Computed values

r²SCAN+U gives LaFeGe2O7 (#14) a shear modulus of 54 GPa and a Young's modulus of 143 GPa.
DFT-r2SCAN predicts that TiCuSn (P63mc) has a shear modulus of 56 GPa and a Young's modulus of 142 GPa.
DFT-r2SCAN gives Fe7Ga (#139) an energy of formation of -0.06 eV per atom.
DFT-r2SCAN predicts that Th2B2C3 (#58) has an energy of formation of -0.54 eV per atom.
r²SCAN+rVV10 gives the (01-1) surface plane of Ag4Hg3Sn2Se9 (#1) a surface energy of 0.37 J/m².
r²SCAN+rVV10 predicts that the (11-2) surface of α-BaZr(PO4)2 (C2/m) has a surface energy of 0.78 J/m².
DFT-HSE06 predicts that Hg3MnS4 (R3m) has a volume of 25.1 Å³ per atom.
r²SCAN+U gives Ca3Mo2O7 (Cc) an energy of formation of -2.74 eV per atom.
HSEsol gives Sr2Cu2CoO2S2 (#139) a calculated band gap of 2.67 eV.
DFT-r2SCAN gives Nb2Fe3Co (#194) a magnetisation μ0M in r2SCAN of 1.26 T, a self-consistent anisotropy field in r2SCAN of 3.1 T, a self-consistent bound on the energy product in r2SCAN of 316 kJ/m³ and a self-consistent magnetic hardness κ in r2SCAN of 1.12.
DFT-r2SCAN predicts that Y3Rh4Ge13 (Pm-3n) has an energy of formation of -0.52 eV per atom.
the RPA on formation and cohesion (on r²SCAN's orbitals) gives SrSn3 (#139) a cohesive energy by the RPA of 3.30 eV per atom.